wurtzite AsGa [P63mc]; DFT-LDA; calculated smallest direct gap: 0.487 eV; vs experimental value: AsGa (cubic, F-43m): band gap = 1.4 eV (298 K)
orthorhombic Mg3O4Zn [Pmmm], -2% uniaxial strain along [100]; GW (G0W0 from PBE); calculated band gap: 5.35 eV
monoclinic B8CrFe [P2/m], +2.4% biaxial strain in the (001) plane; DFT-LDA (remark: doubtful: the average over energy may be far from the value at the Fermi level itself, and can even change the other way); density of states within about 0.2 eV of the Fermi level: 0.206 states/eV per atom
hexagonal C2HfSi [P63mc], +0.8% biaxial strain in the (0001) plane; optB88-vdW; mean electron mass: 0.33 m_e